Computed values

Q: What does SOGGA give for the bismuth chromium chloride BiCrCl<sub>6</sub> (C2, #5) (parallel spins)?
A: The maximum site-projected spin moment is 2.857 μ_B.

Experimentally, GeS2 (amorphous) has a bulk modulus of 13.5 GPa.
Q: What does rVV10 give for germanium(IV) sulfide (P4<sub>2</sub>/nmc, #137)?
A: The K<sub>0</sub> is 35 GPa.

Q: What does HSE12s give for Rb2MoF6 (P-3m1) (on the lattice of Cs2MoF6)?
A: The magnetic moment is 0.22 μ_B/atom.

Q: What does GLLB-SC give for Ga<sub>2</sub>TeSe<sub>2</sub> (P1, #1) (biaxially strained by +1.2% in the (001) plane)?
A: The harmonic mean of the directional hole effective masses is 0.387 m₀.

Task: estimate the hybrid DFT (HSE06) result for Ni3GeS4 (Pmm2) (remark: doubtful: it includes the strain energy of another functional's geometry).
Answer: relative energy E<sub>rel</sub> (reference: I-42m ordering) 30.48 meV/atom

Q: What does MS1 give for SnC<sub>2</sub>N<sub>2</sub>Se<sub>2</sub> (P-1, #2) (under 3 GPa) (remark: doubtful)?
A: The harmonic mean of the directional hole effective masses is 0.754 m₀.

Task: estimate the rVV10 result for the indium telluride In<sub>3</sub>Te<sub>4</sub> (R-3m, #166) (-3% [0001] uniaxial strain).
Answer: computed band-gap energy 0.00 eV

Q: What does DFT-PBEsol give for Sr<sub>2</sub>Ba<sub>2</sub>Se<sub>3</sub>Te (I4/mmm, #139) (under 6 GPa)?
A: The computed minimum direct band gap is 1.269 eV.

Task: estimate the DFT-PBEsol result for the strontium platinum silver antimonide Sr<sub>2</sub>Pt<sub>4</sub>AgSb<sub>3</sub> (P-4m2, #115) (-4.5% [001] uniaxial strain).
Answer: computed band-gap energy 0.00 eV

Task: estimate the DFT-PBEsol result for the strontium palladium germanide SrPd<sub>5</sub>Ge<sub>2</sub> (Immm, #71) (under 6 GPa).
Answer: average DOS within approximately ±0.2 eV of the Fermi level 0.383 states/eV per atom

Task: estimate the PBE+U result for the nickel chromium oxide Ni<sub>2</sub>Cr<sub>3</sub>O<sub>8</sub> (Cmc2<sub>1</sub>, #36).
Answer: a-axis length 5.914 Å, unit-cell edge length b 10.07 Å and lattice parameter c 9.304 Å

Q: What does SevenNet-l3i5 (machine-learned potential) give for Y3PdZn2Al3 (P-62m)?
A: The cell volume per atom is 20.3 Å³ per atom.

Q: What does hybrid DFT (HSE06) give for calcium acetylide-II (in the EuC<sub>2</sub> lattice) (remark: doubtful: the cell isn't fully relaxed)?
A: The computed minimum direct band gap is 4.226 eV.

Q: What does OFR2 give for VGe2 (I4/mmm)?
A: The cell volume per atom is 14.3 Å³ per atom.

Task: estimate the DFT (r2SCAN) result for ordered Mg<sub>1.5</sub>Zn<sub>0.5</sub>Au (Cmmm, #65) (-3% [010] uniaxial strain).
Answer: total energy per atom referenced to zero strain 4.766 meV/atom and σ<sub>uniaxial</sub> (tensile > 0) -2.734 GPa

Task: estimate the DFT (r2SCAN) result for the Mn-Pt-Co-Sn compound MnPtCoSn (F-43m, #216) (under 4 GPa).
Answer: magnetic moment 1.49 μ_B/atom

Q: What does DFT (r2SCAN) give for Au2Ag2Ga (P4/mbm)?
A: The cell volume per atom is 18.6 Å³ per atom.

Task: estimate the PET-OMat-S (machine-learned potential) result for the zirconium vanadium antimonide Zr<sub>6</sub>VSb<sub>2</sub> (P-62m, #189).
Answer: cell volume per atom 22.0 Å³ per atom

Task: estimate the rVV10 result for the calcium ruthenium arsenide CaRuAs (P4/nmm, #129).
Answer: lowest zone-center optical phonon frequency (negative if imaginary) 125.0 cm^-1

Task: estimate the hybrid DFT (HSE06) result for the rhodium lead arsenide Rh<sub>2</sub>PbAs (Pmc2<sub>1</sub>, #26) (in the Rh<sub>2</sub>GeAs lattice).
Answer: computed band-gap energy 0.00 eV

Q: What does MACE-MPA-0 (machine-learned potential) give for Sc<sub>5</sub>AsSe<sub>4</sub> (Immm, #71)?
A: The E<sub>form</sub> is -1.58 eV atom⁻¹.

Q: What does DFT (r2SCAN) give for vanadium monosulfide (P6<sub>3</sub>mc, #186)?
A: The average DOS within approximately ±0.2 eV of the Fermi level is 0.537 states/eV per atom, the mean magnitude of the group velocity on the Fermi surface is 2.860 10⁵ m/s, the spin polarisation of the electronic states near the Fermi level is 96.57 % and the maximum site-projected spin moment is 2.615 μ_B.

Task: estimate the hybrid DFT (HSE06) result for the magnesium aluminum vanadium oxide Mg<sub>2</sub>AlVO<sub>6</sub> (R3, #146) (remark: doubtful: it includes the strain energy of another functional's geometry).
Answer: E<sub>form</sub> -2.78 eV atom⁻¹

Task: estimate the hybrid DFT (HSE06) result for the hafnium gallium oxide Hf<sub>4</sub>GaO<sub>8</sub> (F-43m, #216) (biaxially strained by -1.5% in the (001) plane) (remark: doubtful: the cells may be in different spin or electronic states, so their differences needn't come from the stated change).
Answer: average DOS within approximately ±0.4 eV of the Fermi level 0.175 states/eV per atom, total energy per atom referenced to zero strain 1.841 meV/atom and ⟨σ<sub>∥</sub>⟩ (tension positive) -0.792 GPa